Simulation summary

- N vacancy near the Si₃N₄/GaN interface, polar faces of GaN, 6.0 Å into the GaN from interface 2, the N face, (000-1), of GaN against Si3N4, at a site bonded to 4 Ga: DFT-HSE06 (remark: one site in one model) shortest distance across the vacancy, Ga-Ga (charge state +3) 3.85 Å